DFT results

With PBEsol+D3(BJ), we obtain for orthorhombic ordered In<sub>0.25</sub>Ga<sub>0.5</sub>Al<sub>0.25</sub>Sb (space group Amm2, #38) (remark: doubtful: it includes the strain energy of another functional's geometry) a formation energy of -0.02 eV per atom.
Calculations on cubic ZnHf<sub>3</sub> (space group Pm-3m, #221) with hybrid DFT (HSE06) yield a formation energy of 0.00 eV per atom.
With PET-OMAD-S (machine-learned potential), we obtain for LiAlTe2 (space group P-3m1) a formation energy of -0.64 eV per atom.
Calculations on MnP-type tungsten monophosphide with r²SCAN-L yield a formation energy of -0.33 eV per atom.
Calculations on Y6Ge2TeSe3 (space group C2) with SevenNet-l3i5 (machine-learned potential) yield a formation energy of -1.52 eV per atom.
With DFT (r2SCAN), we obtain for monoclinic SnAlTi<sub>4</sub> (space group C2/m, #12) a formation energy of -0.32 eV per atom.
With optB86b-vdW, we obtain for orthorhombic ordered Ti<sub>0.25</sub>Hf<sub>0.25</sub>Zr<sub>0.5</sub> (space group Cmmm, #65) a formation energy of 0.09 eV per atom.
Calculations on monoclinic AlAgNaF<sub>6</sub> (space group C2, #5) with DFT (LDA) yield a formation energy of -2.69 eV per atom.
Calculations on orthorhombic Ga<sub>4</sub>N<sub>2</sub>PAs (space group Pmm2, #25) with r²SCAN+rVV10 (remark: doubtful: it includes the strain energy of another functional's geometry) yield a formation energy of -0.31 eV per atom.
With LAK, we obtain for cubic PbCuCs<sub>2</sub>F<sub>6</sub> (space group Fm-3m, #225) (remark: doubtful: it includes the strain energy of another functional's geometry) a formation energy of -2.68 eV per atom.
With LDA+SOC, we obtain for cubic Na<sub>2</sub>CsAs (space group Fm-3m, #225) (remark: doubtful: it includes the strain energy of another functional's geometry) a formation energy of -0.33 eV per atom.
Calculations on YGa2AlAs4 (space group I-42m) with r²SCAN+SOC yield a formation energy of -0.59 eV per atom.
Calculations on monoclinic ordered Ge<sub>0.5</sub>Sn<sub>0.5</sub>Te<sub>0.25</sub>S<sub>0.25</sub>Se<sub>0.5</sub> (space group Cm, #8) with DFT (LDA) (remark: doubtful: it includes the strain energy of another functional's geometry) yield a formation energy of -0.28 eV per atom.
With MACE-MPA-0 (machine-learned potential), we obtain for monoclinic Ta<sub>4</sub>Ge<sub>3</sub>P (space group C2, #5) a formation energy of -0.29 eV per atom.
With DFT (r2SCAN), we obtain for orthorhombic NbHf<sub>3</sub>CN<sub>3</sub> (space group Amm2, #38) a formation energy of -1.57 eV per atom.
Calculations on tetragonal Zn<sub>2</sub>Ag<sub>4</sub>Y (space group I4/mmm, #139) with DFT (r2SCAN) yield a formation energy of -0.18 eV per atom.
With DFT-PBEsol, we obtain for CuSi2P3 (space group Imm2) a formation energy of -0.23 eV per atom.
Calculations on orthorhombic Al<sub>3</sub>Ga<sub>3</sub>P<sub>4</sub>Sb<sub>2</sub> (space group Pmm2, #25) with AM05 (remark: doubtful: it includes the strain energy of another functional's geometry) yield a formation energy of -0.31 eV per atom.
With DFT (r2SCAN), we obtain for tetragonal ordered Mg<sub>0.5</sub>Hg<sub>0.5</sub>SiAs<sub>2</sub> (space group I-4, #82) a formation energy of -0.24 eV per atom.
Calculations on Zr6Cr3Ir2Pd (space group Cmmm) with hybrid DFT (HSE06) yield a formation energy of -0.33 eV per atom.
Calculations on tetragonal ordered Hg<sub>0.25</sub>Mg<sub>0.75</sub>O (space group P-4m2, #115) with DFT (r2SCAN) yield a formation energy of -2.17 eV per atom.
Measurements on Sb2S3 (amorphous, orange) find a formation enthalpy of -36 kcal/mol (298 K). With DFT (r2SCAN), we obtain for monoclinic antimony(III) sulfide (Sb<sub>2</sub>S<sub>3</sub>) (space group P2<sub>1</sub>/m, #11) a formation energy of -0.27 eV per atom.
With SCAN, we obtain for tetragonal TiHf<sub>2</sub>CN<sub>2</sub> (space group I4/mmm, #139) a formation energy of -1.73 eV per atom.
With DFT (LDA), we obtain for monoclinic ordered Al<sub>1.5</sub>In<sub>0.5</sub>SiS (space group C2, #5) (remark: doubtful: it includes the strain energy of another functional's geometry) a formation energy of -0.35 eV per atom.